Computed values

Calculations on the (100) surface of ScHfSn (P4/nmm) (12.5 Å film) with r²SCAN+SOC yield an electron work function of 3.8 eV.